Simulation summary

Ba2Zn3Ga5 (Ibam) | DFT-r2SCAN | 4p-projected electron count per Ga site in the occupied bands 2.7 | centre of gravity of the occupied Ga 4p states with respect to the Fermi energy -2.55 eV
RbGeON (Pca21) | DFT-r2SCAN | 4p-projected electron count per Rb site in the occupied bands 5.9 | mean energy of the filled rubidium 4p states measured from the valence band edge -9.74 eV | 4s-projected electron count per Ge site in the occupied bands 0.7 | mean energy of the filled germanium 4s states measured from the valence band edge -8.16 eV | 4p-projected electron count per Ge site in the occupied bands 1.2 | mean energy of the filled germanium 4p states measured from the valence band edge -3.86 eV
Ce3Sn7 (Cmmm) | DFT-r2SCAN | 5d-projected electron count per Ce site in the occupied bands 2.4 | centre of gravity of the occupied Ce 5d states with respect to the Fermi energy -2.50 eV | 4f-projected electron count per Ce site in the occupied bands 1.2 | centre of gravity of the occupied Ce 4f states with respect to the Fermi energy -0.43 eV | 5s-projected electron count per Sn site in the occupied bands 1.4 | centre of gravity of the occupied Sn 5s states with respect to the Fermi energy -7.06 eV
SrAlPuO6 (P-31c) | r2SCAN+U | 2p-projected electron count per O site in the occupied bands 4.7 | mean energy of the filled oxygen 2p states measured from the valence band edge -2.23 eV
BaIn4Ga3 (P4/mmm) | DFT-r2SCAN | 4s-projected electron count per Ga site in the occupied bands 1.1 | centre of gravity of the occupied Ga 4s states with respect to the Fermi energy -6.68 eV | 4p-projected electron count per Ga site in the occupied bands 2.3 | centre of gravity of the occupied Ga 4p states with respect to the Fermi energy -3.35 eV
W2Ni21B6 (Fm-3m) | DFT-r2SCAN | 5d-projected electron count per W site in the occupied bands 4.9 | centre of gravity of the occupied W 5d states with respect to the Fermi energy -3.62 eV | 3d-projected electron count per Ni site in the occupied bands 8.8 | centre of gravity of the occupied Ni 3d states with respect to the Fermi energy -2.38 eV | 2p-projected electron count per B site in the occupied bands 2.8 | centre of gravity of the occupied B 2p states with respect to the Fermi energy -4.97 eV
TiNb14In (P4/mmm) | DFT-r2SCAN | 5p-projected electron count per In site in the occupied bands 2.4 | centre of gravity of the occupied In 5p states with respect to the Fermi energy -2.69 eV
Cr2V4Se9 (C2/c) | DFT-r2SCAN | 3d-projected electron count per Cr site in the occupied bands 4.8 | centre of gravity of the occupied Cr 3d states with respect to the Fermi energy -2.41 eV | 3d-projected electron count per V site in the occupied bands 3.7 | centre of gravity of the occupied V 3d states with respect to the Fermi energy -1.81 eV | 4p-projected electron count per Se site in the occupied bands 4.6 | centre of gravity of the occupied Se 4p states with respect to the Fermi energy -3.22 eV
Ca2Ir3CuGe4 (P-4m2) | DFT-r2SCAN | 5d-projected electron count per Ir site in the occupied bands 8.2 | centre of gravity of the occupied Ir 5d states with respect to the Fermi energy -3.05 eV | 3d-projected electron count per Cu site in the occupied bands 9.7 | centre of gravity of the occupied Cu 3d states with respect to the Fermi energy -3.49 eV | 4s-projected electron count per Ge site in the occupied bands 1.5 | centre of gravity of the occupied Ge 4s states with respect to the Fermi energy -9.41 eV
Y3FePt12 (P4/mmm) | DFT-r2SCAN | 4d-projected electron count per Y site in the occupied bands 2.2 | centre of gravity of the occupied Y 4d states with respect to the Fermi energy -3.39 eV | 3d-projected electron count per Fe site in the occupied bands 6.3 | centre of gravity of the occupied Fe 3d states with respect to the Fermi energy -4.26 eV | 5d-projected electron count per Pt site in the occupied bands 9.0 | centre of gravity of the occupied Pt 5d states with respect to the Fermi energy -3.16 eV
La4Ni3Ge8 (Pmm2) | DFT-r2SCAN | 5d-projected electron count per La site in the occupied bands 2.2 | centre of gravity of the occupied La 5d states with respect to the Fermi energy -2.57 eV | 4f-projected electron count per La site in the occupied bands 0.2 | centre of gravity of the occupied La 4f states with respect to the Fermi energy -1.66 eV | 3d-projected electron count per Ni site in the occupied bands 8.8 | centre of gravity of the occupied Ni 3d states with respect to the Fermi energy -2.13 eV
SiPF (P3m1) | r2SCAN+rVV10 | 3p-projected electron count per Si site in the occupied bands 1.9 | mean energy of the filled silicon 3p states measured from the valence band edge -4.83 eV | 3p-projected electron count per P site in the occupied bands 3.7 | mean energy of the filled phosphorus 3p states measured from the valence band edge -2.20 eV | 2p-projected electron count per F site in the occupied bands 5.6 | mean energy of the filled fluorine 2p states measured from the valence band edge -5.50 eV
C10H9BrO5 (P-1) | r2SCAN+rVV10 | 2p-projected electron count per C site in the occupied bands 2.5 | mean energy of the filled carbon 2p states measured from the valence band edge -5.96 eV | 1s-projected electron count per H site in the occupied bands 0.6 | mean energy of the filled hydrogen 1s states measured from the valence band edge -5.83 eV | 2p-projected electron count per O site in the occupied bands 4.3 | mean energy of the filled oxygen 2p states measured from the valence band edge -4.96 eV
Y5NiAg4 (P4/mmm) | DFT-r2SCAN | 4d-projected electron count per Y site in the occupied bands 2.2 | centre of gravity of the occupied Y 4d states with respect to the Fermi energy -1.89 eV | 3d-projected electron count per Ni site in the occupied bands 8.9 | centre of gravity of the occupied Ni 3d states with respect to the Fermi energy -1.68 eV | 4d-projected electron count per Ag site in the occupied bands 9.7 | centre of gravity of the occupied Ag 4d states with respect to the Fermi energy -5.26 eV
C7H7IN2O (C2/c) | r2SCAN+rVV10 | 2p-projected electron count per C site in the occupied bands 2.7 | mean energy of the filled carbon 2p states measured from the valence band edge -4.70 eV | 1s-projected electron count per H site in the occupied bands 0.6 | mean energy of the filled hydrogen 1s states measured from the valence band edge -6.23 eV | 2p-projected electron count per O site in the occupied bands 4.7 | mean energy of the filled oxygen 2p states measured from the valence band edge -2.97 eV
Ba2AgSb3 (Fmmm) | r2SCAN+rVV10 | 5p-projected electron count per Sb site in the occupied bands 4.1 | centre of gravity of the occupied Sb 5p states with respect to the Fermi energy -2.47 eV
C12H28BrN (I-4) | r2SCAN+rVV10 | 2p-projected electron count per C site in the occupied bands 3.1 | mean energy of the filled carbon 2p states measured from the valence band edge -4.96 eV | 1s-projected electron count per H site in the occupied bands 0.7 | mean energy of the filled hydrogen 1s states measured from the valence band edge -5.21 eV | 2p-projected electron count per N site in the occupied bands 2.6 | mean energy of the filled nitrogen 2p states measured from the valence band edge -6.54 eV
Y2Co3P4 (P-4m2) | DFT-r2SCAN | 4d-projected electron count per Y site in the occupied bands 2.3 | 3d-projected electron count per Co site in the occupied bands 8.0 | centre of gravity of the occupied Co 3d states with respect to the Fermi energy -2.19 eV | 3p-projected electron count per P site in the occupied bands 3.6 | centre of gravity of the occupied P 3p states with respect to the Fermi energy -4.60 eV
Y2Ru3Ge5 (Ibam) | DFT-r2SCAN | 4d-projected electron count per Y site in the occupied bands 2.1 | centre of gravity of the occupied Y 4d states with respect to the Fermi energy -2.86 eV | 4d-projected electron count per Ru site in the occupied bands 7.5 | centre of gravity of the occupied Ru 4d states with respect to the Fermi energy -2.59 eV | 4s-projected electron count per Ge site in the occupied bands 1.3 | centre of gravity of the occupied Ge 4s states with respect to the Fermi energy -9.25 eV
Ba2Au3Ga (Fmmm) | DFT-r2SCAN | 5p-projected electron count per Ba site in the occupied bands 6.0 | centre of gravity of the occupied Ba 5p states with respect to the Fermi energy -13.85 eV | 5d-projected electron count per Au site in the occupied bands 9.8 | centre of gravity of the occupied Au 5d states with respect to the Fermi energy -4.52 eV | 4s-projected electron count per Ga site in the occupied bands 1.6 | centre of gravity of the occupied Ga 4s states with respect to the Fermi energy -6.12 eV
HfCo6Ga5 (Cmmm) | DFT-r2SCAN | 4p-projected electron count per Ga site in the occupied bands 2.4 | centre of gravity of the occupied Ga 4p states with respect to the Fermi energy -4.34 eV
Sr3CuFe2O9 (P-3m1) | r2SCAN+U | 3d-projected electron count per Cu site in the occupied bands 9.0 | centre of gravity of the occupied Cu 3d states with respect to the Fermi energy -3.98 eV | 3d-projected electron count per Fe site in the occupied bands 5.6 | centre of gravity of the occupied Fe 3d states with respect to the Fermi energy -5.40 eV | 2p-projected electron count per O site in the occupied bands 5.1 | centre of gravity of the occupied O 2p states with respect to the Fermi energy -2.20 eV
Pd5ZnAl4 (P4/mmm) | DFT-r2SCAN | 4d-projected electron count per Pd site in the occupied bands 9.4 | centre of gravity of the occupied Pd 4d states with respect to the Fermi energy -3.98 eV | 3d-projected electron count per Zn site in the occupied bands 10 | centre of gravity of the occupied Zn 3d states with respect to the Fermi energy -7.59 eV | 3p-projected electron count per Al site in the occupied bands 2.2 | centre of gravity of the occupied Al 3p states with respect to the Fermi energy -4.31 eV
Nb2PtSe4S2 (C2/m) | r2SCAN+rVV10 | 5d-projected electron count per Pt site in the occupied bands 8.6 | centre of gravity of the occupied Pt 5d states with respect to the Fermi energy -3.51 eV | 4d-projected electron count per Nb site in the occupied bands 4.0 | 4p-projected electron count per Se site in the occupied bands 4.3 | centre of gravity of the occupied Se 4p states with respect to the Fermi energy -3.20 eV | 3p-projected electron count per S site in the occupied bands 4.4